Simulation summary

1. Ca2RhIn8 in P4/mmm, neutral vacancy on the Ca sublattice, periodic cell with 33 atoms: r2SCAN+D3(BJ)-ATM density of states within about 0.4 eV of the Fermi level 0.384 states/eV per atom
2. CoGa5 in I4/mcm: r2SCAN meta-GGA lattice constant a 6.364 Å, lattice constant c 9.228 Å